| Compound | System | Method | Remark | Fermi contact hyperfine coupling of ¹⁰³Rh [MHz] | Anisotropic ¹⁰³Rh hyperfine constant b (A∥ = a + 2b) [MHz] |
|---|---|---|---|---|---|
| β-silicon nitride | rhodium interstitial defect, charge +1, spin 1, about S6 symmetry, nucleus: Rh with 6 N at 2.46 Å and 6 Si at 2.81 Å, part of the defect and with the most spin | PBEsol on HSE06 geometries | transition-metal guests' couplings missed their lab check; the orbital term is left out, and may be large | 45.7 | 8.45 |